Calculated properties

crystal	system	theory	remark	result
P-doped CdTe (F-43m, 9.0×10²⁰ cm⁻³, 6.25% of Te sites substituted)	ordered array of charge-neutral dopants, undoped lattice constants from r2SCAN+rVV10	r²SCAN	the same calculation in HSE06 missed its lab check	Δm*_opt/m*_opt due to SOC (undoped host, rigid bands, same p) 15 %
Sb-doped In2O3 (Ia-3, 4.8×10²⁰ cm⁻³, 1.56% of In sites substituted)	periodic array of neutral dopants, site beside 6 O, at the undoped r2SCAN lattice	r²SCAN	the same calculation in HSE06 missed its lab check	Δm*_opt/m*_opt due to SOC (rigid-band undoped host, same electron count) 0.0 %
MgZnO2 (Pmc21) with Mo on 3.12% of the Mg sites (6.6×10²⁰ cm⁻³)	ordered alloy, periodic array of neutral dopants, at the undoped r2SCAN lattice, site symmetry 1	r²SCAN	the same calculation in HSE06 missed its lab check; another form is close in energy, and other methods may prefer it	Δm*_opt/m*_opt due to SOC (rigid-band undoped host, same electron count) 0.0 %
BAs (F-43m) at 6.25% Sn occupancy of the B site (2.3×10²¹ Sn atoms per cm³)	neutral dopants on a regular lattice, r2SCAN cell of the dopant-free crystal	r²SCAN	the same calculation in HSE06 missed its lab check	Δm*_opt/m*_opt due to SOC (rigid-band undoped host, same electron count) 0.0 %
rhenium-doped 2H-MoS2 (P63/mmc) at a doping level of 5.8×10²⁰ atoms/cm³ (3.12% Mo-site substitution)	layered bulk crystal, periodically repeated neutral dopants, lattice parameters fixed at the undoped r2SCAN+rVV10 values	r2SCAN on r2SCAN+rVV10 geometries	the same calculation in HSE06 missed its lab check	Δm*_opt/m*_opt due to SOC (rigid-band undoped host, same electron count) 0.0 %
MgZnO2 (Pmc21) with 6.25% of the O sites occupied by H (2.6×10²¹ cm⁻³)	ordered alloy, periodic array of neutral dopants, site beside 2 Mg and 2 Zn, at the undoped r2SCAN lattice, site symmetry m	r²SCAN	the same calculation in HSE06 missed its lab check; another form is close in energy, and other methods may prefer it	Δm*_opt/m*_opt due to SOC (rigid-band undoped host, same electron count) 0.0 %
P-4m2 phase of InAlP2 with magnesium substituted for 6.25% of its aluminum atoms (6.8×10²⁰ dopants per cm³)	ordered alloy host at its undoped r2SCAN lattice constants, with a periodic neutral impurity array	r²SCAN	the same calculation in HSE06 missed its lab check	Δm*_opt/m*_opt due to SOC (undoped host, rigid bands, same p) 3 %